DFT results

formula & case & method & remark & result \\
\hline
Pca21-phase Hf0.5Zr0.5O2 doped with 6.25% Al and 6.25% Ga (cation-site basis) and containing 3.12% compensating O vacancies (O-site basis) & zero pressure, single Hf14Zr14Al2Ga2O62 SQS realization, uniform (no nucleation or domain walls) switching via Pbcm with through-plane O displacement past the cations & r2SCAN+rVV10 & the polar phase is strongly distorted; includes an atom's hop to another site & volume per cation site (TS) 32.50 Å³; theoretical band-gap energy (at the transition state) 4.07 eV \\
wurtzite AlN alloyed with Sc at 33.3% of the cation sites & film orientation (0001), -1% biaxial strain, single quasi-random Al32Sc16N48 supercell, lowest unconstrained path located for switching 48 formula units & r2SCAN+rVV10 & - & volume per cation site (TS) 23.13 Å³; transition-state c/a ratio 1.587; theoretical band-gap energy (at the transition state) 3.55 eV \\
polar o-ZrO2 with 12.5% of the cations replaced by Ti & (001)-oriented film at 0% biaxial strain, single Zr28Ti4O64 special quasirandom structure & r2SCAN+rVV10 & - & cell volume divided by the number of cation sites 33.36 Å³; average polar anion displacement relative to the fluorite structure 0.264 angstrom; mean of the two in-plane normal stresses (positive in tension) -0.1 GPa \\
wurtzite GaN alloyed with Gd at 16.7% of the cation sites & uniform switching path through layered-hexagonal, (0001) film, ε_biax = -2%, one quasirandom Ga40Gd8N48 cell & r2SCAN+rVV10 & 4f levels left out & volume per cation site (TS) 25.39 Å³; transition-state c/a ratio 1.749; theoretical band-gap energy (at the transition state) 1.84 eV \\